Simulation summary

## CaNi2H6 (P6/mmm)
r2SCAN meta-GGA results
nearest neighbours (Ni–H): 1.61 Å
nearest neighbours (Ca–H): 2.48 Å

## Rb$_{3}$Na$_{2}$LiI$_{6}$ (C2/m, monoclinic)
r2SCAN+rVV10 results
nearest neighbours (Li–I): 3.11 Å
nearest neighbours (Na–I): 3.22 Å
nearest neighbours (Rb–I): 3.57 Å

## Ag$_{5}$GaCl$_{8}$ (I$\bar{4}$, tetragonal)
r2SCAN+rVV10 results
nearest neighbours (Ga–Cl): 2.20 Å
nearest neighbours (Ag–Cl): 2.45 Å

## K$_{6}$AlSb$_{3}$ (P2$_{1}$/m, monoclinic)
r2SCAN+rVV10 results
nearest neighbours (Al–Sb): 2.59 Å
nearest neighbours (K–K): 3.42 Å
nearest neighbours (K–Sb): 3.48 Å

## MgCm$_{2}$VO$_{6}$ (C2/m, monoclinic)
r2SCAN+U results
nearest neighbours (V–O): 1.88 Å
nearest neighbours (Mg–O): 2.02 Å
nearest neighbours (Cm–O): 2.35 Å

## Tl3Ca2CeS6 (C2/m)
r2SCAN+rVV10 results
nearest neighbours (Ce–S): 2.72 Å
nearest neighbours (Ca–S): 2.83 Å
nearest neighbours (Tl–S): 3.10 Å

## K$_{5}$U$_{2}$O$_{4}$F$_{9}$ (C2/c, monoclinic)
r2SCAN meta-GGA results
nearest neighbours (U–O): 1.82 Å
nearest neighbours (U–F): 2.25 Å
nearest neighbours (K–F): 2.52 Å

## MnGa$_{4}$Al (I4/mcm, tetragonal)
r2SCAN meta-GGA results
nearest neighbours (Mn–Al): 2.46 Å
nearest neighbours (Mn–Ga): 2.62 Å

## C$_{9}$H$_{20}$Cl$_{2}$N$_{2}$O$_{5}$Pt (P$\bar{1}$, triclinic)
r2SCAN+rVV10 results
nearest neighbours (H–Cl): 2.31 Å
nearest neighbours (Pt–Cl): 2.32 Å

## CsPbBr$_{2}$Cl (Cmcm, orthorhombic)
r2SCAN+rVV10 results
nearest neighbours (Pb–Cl): 2.88 Å
nearest neighbours (Pb–Br): 3.05 Å
nearest neighbours (Cs–Cl): 3.46 Å

## FeAl$_{6}$Ge$_{2}$ (P$\bar{6}$2m, hexagonal)
r2SCAN meta-GGA results
nearest neighbours (Fe–Al): 2.46 Å
nearest neighbours (Al–Ge): 2.58 Å

## Sr$_{7}$Br$_{2}$Cl$_{12}$ (P$\bar{6}$, hexagonal)
r2SCAN+rVV10 results
nearest neighbours (Sr–Cl): 2.88 Å
nearest neighbours (Sr–Br): 3.59 Å

## TaSeBr (C2/m, monoclinic)
r2SCAN+rVV10 results
nearest neighbours (Ta–Se): 2.57 Å
nearest neighbours (Ta–Br): 2.70 Å

## W$_{4}$Mo$_{3}$Cr (P4/mmm, tetragonal)
r2SCAN meta-GGA results
nearest neighbours (W–Cr): 2.66 Å
nearest neighbours (W–Mo): 2.72 Å

## Mg3PtAu2Ga3 (P-62m)
r2SCAN meta-GGA results
nearest neighbours (Pt–Ga): 2.59 Å
nearest neighbours (Au–Ga): 2.68 Å
nearest neighbours (Mg–Pt): 2.79 Å

## WMoCr$_{2}$ (P4/mmm, tetragonal)
r2SCAN meta-GGA results
nearest neighbours (Mo–Cr): 2.60 Å
nearest neighbours (W–Cr): 2.61 Å

## Cr4SnGeN2 (P-6m2)
r2SCAN meta-GGA results
nearest neighbours (Cr–N): 1.99 Å
nearest neighbours (Cr–Ge): 2.63 Å
nearest neighbours (Cr–Sn): 2.86 Å

## Cs$_{2}$SnTeS$_{2}$ (C2/m, monoclinic)
r2SCAN+rVV10 results
nearest neighbours (Sn–S): 2.34 Å
nearest neighbours (Sn–Te): 2.68 Å
nearest neighbours (Cs–S): 3.38 Å

## ErYCu2O4 (P-3m1)
r2SCAN meta-GGA results
nearest neighbours (Cu–O): 1.81 Å
nearest neighbours (Er–O): 2.26 Å
nearest neighbours (Y–O): 2.27 Å

## AcPa₉O₂₀ (P1̄)
r2SCAN meta-GGA results
nearest neighbours (Pa–O): 2.30 Å
nearest neighbours (Ac–O): 2.53 Å

## C22H20CuN4O6 (P-1)
r2SCAN+rVV10 results
nearest neighbours (H–C): 1.08 Å
nearest neighbours (C–O): 1.24 Å
nearest neighbours (N–C): 1.31 Å
nearest neighbours (C–C): 1.37 Å
nearest neighbours (Cu–O): 1.91 Å

## Na$_{2}$MnTi$_{2}$Se$_{6}$ (C2/m, monoclinic)
r2SCAN meta-GGA results
nearest neighbours (Ti–Se): 2.57 Å
nearest neighbours (Mn–Se): 2.66 Å
nearest neighbours (Na–Se): 2.95 Å

## Ag(O$_{2}$)F (C222$_{1}$, orthorhombic)
r2SCAN meta-GGA results
nearest neighbours (O–O): 1.24 Å
nearest neighbours (Ag–O): 2.28 Å
nearest neighbours (Ag–F): 2.33 Å

## Sc$_{2}$Mg$_{5}$Zn (Amm2, orthorhombic)
r2SCAN meta-GGA results
nearest neighbours (Sc–Zn): 2.96 Å
nearest neighbours (Mg–Mg): 3.04 Å
nearest neighbours (Sc–Mg): 3.05 Å